Calculated properties

pseudobrookite-type Sc2TiO5 by r²SCAN => formation energy -3.7 eV atom⁻¹
cubic Fe10AlB3 [Fm-3m, no. 225] by r²SCAN => formation energy -0.1 eV atom⁻¹
rhombohedral Zn2Fe3CrO8 [R-3m, no. 166] by r2SCAN+U => formation energy -1.8 eV atom⁻¹
trigonal Tl2WO4 [P-3m1, no. 164] by r²SCAN => formation energy -1.8 eV atom⁻¹ [lab value: Tl2WO4 (phase not stated): formation enthalpy -1.716 eV/atom (298 K)]
Ta2Mn3Ru [P63/mmc] by r²SCAN => formation energy -0.2 eV atom⁻¹
Zr3S [Cmcm] by r²SCAN => formation energy -0.9 eV atom⁻¹
Zr15VO32 [P1] by r2SCAN0 => formation energy -3.7 eV atom⁻¹
RbLiZn2O3 [P42/mnm] by r2SCAN+rVV10 => formation energy -1.7 eV atom⁻¹
orthorhombic Nb2Be3Si [Fmmm, no. 69] by LAK => formation energy -0.5 eV atom⁻¹
chalcopyrite MgSnAs2 [I-42d] by r2SCAN+rVV10 => formation energy -0.4 eV atom⁻¹
tetragonal Nb16Cl [P4/mmm, no. 123], spin-unpolarized by r²SCAN => formation energy 0.1 eV atom⁻¹
1T-PtSe2 [P-3m1] by r2SCAN+D4 => formation energy -0.5 eV atom⁻¹